Calculated properties

Formula; System; Method; Remark; Result
interstitial H near the interface of Al2SiO5 on GaN(0001); 2.8 Å into the amorphous Al2SiO5 from interface 2, the N face, (000-1), of GaN against Al2SiO5, bonded to 1 O at charge +1, bonded to 1 Al at charge -1; HSE06; "one site in one model; one charge is only metastable; this method missed its lab check"; "(+1/0) charge transition level above the VBM of GaN 4.80 eV; energy from the +1/0 defect transition level up to the GaN CBM -1.58 eV; defect level (+1/0) above EV of a-Al2SiO5 5.70 eV; CTL (+1/0) depth below the a-Al2SiO5 CBM 0.01 eV"
interface-adjacent H interstitial in the HfO2/GaN(0001) heterostructure; 2.5 Å inside GaN from interface 1, where its (0001) Ga face meets HfO2, bonds to 1 N in charge state +1 and to 3 Ga in charge state -1; TASK; "one site in one model; a metastable level in HSE06; the same calculation in HSE06 missed its lab check"; (0/-1) charge transition level above the VBM of GaN 1.35 eV
near-interface Ga vacancy, SiO2 on (1-100) GaN; 3.4 Å deep in GaN, measured from interface 2, 4-fold coordinated by N; HISS; "one site in one model; a metastable level in HSE06; a broken-symmetry spin state; the same calculation in HSE06 missed its lab check"; (+1/0) charge transition level above the VBM of GaN 1.45 eV
Si on Ga's site with added H near the interface of Al2O3 on GaN(0001); 6.1 Å deep in GaN, interface 1, Ga-face (0001) GaN/Al2O3; HISS; "one site in one model; a metastable level in HSE06; the passivant doesn't stay bonded at the defect; the same calculation in HSE06 missed its lab check"; "(+2/+1) charge transition level above the VBM of GaN 3.87 eV; (+1/0) charge transition level above the VBM of GaN 1.85 eV"
V_N–H complex near the Si3N4/polar GaN interface; Si3N4/GaN interface #2 (N-polar, (000-1)), 1.4 Å on the amorphous Si3N4 side; HISS; "one site in one model; the passivant doesn't stay bonded at the defect; its depth differs with its charge; the same calculation in HSE06 missed its lab check"; (+2/0) charge transition level above the VBM of GaN 3.12 eV